CsRbPa2Te6 (space group Fm-3m, #225) was studied in r²SCAN+rVV10, where its net magnetic moment μ equals 0.0 Bohr magnetons per atom.